DFT results

We ran DFT-PBEsol on Ge1 Ni2 Sc2 Si1 (space group P-6m2, hexagonal) and found that its C44 is 78.64 GPa, its ν_VRH is 0.258, its polycrystalline P-wave velocity is 6.366 km s⁻¹, its aggregate shear-wave velocity VS is 3.634 km s⁻¹ and its θD from elastic constants is 489.5 K.

We ran DFT-HSE06 on S3 Se1 Sn2 Zn2 (space group Cm, monoclinic) and found that its effective mass of electrons is 0.41 m₀.

We ran HSE06+D3 on B1 Br1 Cl1 I1 (space group P2_1/m, monoclinic) (at p = 2 GPa) and found that its theoretical VBM–CBM gap is 4.11 eV.

When Cl6 Mg1 Mo1 (space group R-3, rhombohedral) is calculated with DFT-r2SCAN, the C13 is 20.58 GPa, the C33 is 70.05 GPa, the C44 is 25.97 GPa, the largest local spin magnetic moment μ_spin is 1.546 μ_B, the ν_VRH is 0.211 and the polycrystalline P-wave velocity is 4.403 km s⁻¹.

When Ge1 La2 Ni3 (space group P-6m2, hexagonal) is calculated with DFT-r2SCAN, the E_form is -0.50 eV per atom.

We ran B1WC on As1 Br2 Sb1 Sr4 (space group P2/m, monoclinic) and found that its theoretical VBM–CBM gap is 1.76 eV.

When Ca3 Ir6 Lu2 Y1 (space group Cmmm, orthorhombic) is calculated with DFT-HSE06, the bulk modulus K is 112 GPa.

We ran PET-OMat-S (machine-learned potential) on Pt4I3Br5 (space group P1) and found that its aggregate shear-wave velocity VS is 0.653 km s⁻¹ and its θD from elastic constants is 65.18 K.